Calculated properties

CaGe2P2 (R-3m, rhombohedral), -1.6% biaxial strain in the (0001) plane / DFT (PBEsol) / density of states within about 0.2 eV of the Fermi level 0.110 states/eV per atom / energy relative to the unstrained cell 5.202 meV/atom / mean in-plane stress, positive in tension -2.542 GPa
Nb2Ge3 (C2/m, monoclinic) / DFT (PBEsol) / density of states within about 0.2 eV of the Fermi level 0.320 states/eV per atom
MgIrNiGa (F-43m, cubic) / r2SCAN-L / density of states within about 0.2 eV of the Fermi level 0.450 states/eV per atom / mean Fermi velocity 4.910 10⁵ m/s
Ba2IrPtIn4 (Amm2, orthorhombic), +2% uniaxial strain along [010] / DFT (PBEsol) / density of states within about 0.2 eV of the Fermi level 0.378 states/eV per atom / energy relative to the unstrained cell 2.212 meV/atom / uniaxial stress, positive in tension 1.260 GPa
LaAu2SbAs (P4/nmm, tetragonal) / AM05 / density of states within about 0.2 eV of the Fermi level 0.349 states/eV per atom
SbGa3P4 (P3m1, trigonal) / DFT (PBEsol) / density of states within about 0.2 eV of the Fermi level 0.323 states/eV per atom
BaNiCu2 (R3m, rhombohedral) / r2SCAN meta-GGA / density of states within about 0.2 eV of the Fermi level 0.548 states/eV per atom / mean Fermi velocity 5.055 10⁵ m/s
Sc5Ag4Al (P4/mmm, tetragonal) / HSEsol / density of states within about 0.2 eV of the Fermi level 0.518 states/eV per atom
CaZnGe (P63/mmc, hexagonal) / HSE06 hybrid DFT / density of states within about 0.2 eV of the Fermi level 0.122 states/eV per atom
LaCoGe3 (I4mm) / r2SCAN meta-GGA / density of states within about 0.2 eV of the Fermi level 0.355 states/eV per atom
Pd2In3 (P63/mmc, hexagonal) / rev-vdW-DF2 (remark: doubtful) / density of states within about 0.2 eV of the Fermi level 0.495 states/eV per atom
SrCu3Al2 (P6/mmm, hexagonal) / r2SCAN+SOC / density of states within about 0.2 eV of the Fermi level 0.511 states/eV per atom
CaYFe2O5 (P4/mmm, tetragonal), on the lattice of BaYFe2O5 / HSE12s / density of states within about 0.2 eV of the Fermi level 0.053 states/eV per atom / spin polarisation near the Fermi level -100 % / largest spin moment on one atom 4.053 μB
CePt4In (F-43m, cubic) / rev-vdW-DF2 (remark: doubtful: the smearing may have much effect on the result) / density of states within about 0.2 eV of the Fermi level 1.028 states/eV per atom
In2Te (P63/mmc, hexagonal) / LDA+SOC / density of states within about 0.2 eV of the Fermi level 0.285 states/eV per atom
AsS (Fm-3m, cubic), at 4.5 GPa / r2SCAN meta-GGA / density of states within about 0.2 eV of the Fermi level 0.529 states/eV per atom / mean Fermi velocity 12.92 10⁵ m/s